Simulation summary

## dissociation of adsorbed N2H4 into 2 adsorbed NH2 on Ru(0001) with 5.9 preadsorbed C2H5 per nm², 1.02 nm² surface supercell
RPBE//rev-vdW-DF2 results
remark: any barrier to entering the layer is left out
transition-state energy referenced to the vapor-phase reactant: 1.01 eV

## N2H4(ads) → NH2NH(ads) + H(ads) on Me-amd-precovered (2.5 nm⁻²) Rh(111), 1.57 nm² cell, Me-amd: N,N'-dimethylacetamidinate
r2SCAN+rVV10//rev-vdW-DF2 results
remark: the same calculation in rev-vdW-DF2 missed its lab check on clean surfaces' barriers; any barrier to entering the layer is left out; the slab's lower magnetic state isn't used
transition-state energy referenced to the vapor-phase reactant: -0.68 eV